Computed values

Formula & Case & Theory & Remark & ΔV_rel (q = +2, E_F = E_V) [Å³] & Ω_rel for q = +2 with E_F at the conduction-band minimum [Å³] \\
\hline
A-La₂O₃ & Hᵢ-Oᵢ associate, ground-state structure at each charge state q & r2SCAN meta-GGA & the same atoms are lower as another defect; the pair may not be bound; not checked against measurements & 22.8 & 23.4 \\